Simulation summary

| Crystal | Case | Functional | Remark | Result |
|---|---|---|---|---|
| amorphous InGaZnO4 | 24 In atoms, defect-free, quenched sample 6 | HSE06 on r2SCAN geometries | such values missed their lab check, which had only other elements; a learned potential made the glass | site-averaged absolute value of C_Q for ¹¹⁵In (all In sites) 201 MHz; average absolute nuclear quadrupole coupling constant (C_Q) of ¹¹⁵In for the 7 sites with 5-fold oxygen coordination 224 MHz; average absolute nuclear quadrupole coupling constant (C_Q) of ¹¹⁵In for the 16 sites with 6-fold oxygen coordination 184 MHz |
| α-cristobalite SiO2(101) with single silanols (one OH per surface Si) at 4.9 per nm² | reaction O-SiH2(NEt2)* + N2O → O-SiH(NEt2)(OH)* + N2 (oxidant's insertion; following O-H* + SiH2(NEt2)2 → O-SiH2(NEt2)* + HNEt2; the grafted Si is bonded to one O of the surface), in-plane supercell area 1.63 nm² | transition-state theory on RPBE//r2SCAN+rVV10 | not checked against measurements | log₁₀ of the rate of crossing the barrier from the gas, per free site, in s⁻¹, at p = 1 Torr and T = 100 °C -26.2; log₁₀ of the rate of crossing the barrier from the gas, per free site, in s⁻¹, at p = 1 Torr and T = 200 °C -20.1; log₁₀ of the rate of crossing the barrier from the gas, per free site, in s⁻¹, at p = 1 Torr and T = 300 °C -16.0; log₁₀ of the rate of crossing the barrier from the gas, per free site, in s⁻¹, at p = 1 Torr and T = 400 °C -13.2 |
| Ru(0001) (clean surface) | inhibitor layer of HCOOH (bound by HCOOH → CHO2* + ½ H2), in-plane cell area 1.57 nm² | rev-vdW-DF2//r2SCAN+rVV10 | r2SCAN+rVV10 missed its lab check on layers' densities and losses | reaction energy per added molecule from 5.1 to 6.3 per nm² -1.39 eV; reaction energy per added molecule from 6.3 to 7 per nm² -1.40 eV; reaction energy per added molecule from 7 to 7.6 per nm² -1.06 eV; reaction energy per added molecule from 7.6 to 8.3 per nm² 0.01 eV |